Formula, Case, Method, Remark, "Cu 2p3/2 binding energy (referenced to the Fermi level, calibrated to one measured line) [eV]", ΔBE(Cu 2p3/2) vs. the substrate peak [eV]
clean (111) surface of copper, "surface Cu atom (bonded to 9 Cu, and to N of the adsorbate; 0.2 Å above the adsorbate-free surface's top heavy atom) beside intact adsorbed (3-aminopropyl)triethoxysilane, coverage 0.67 per nm²", PBEsol ΔSCF on r²SCAN+rVV10 geometries, "its lab check passed, but had no case like this", 932.53, -0.28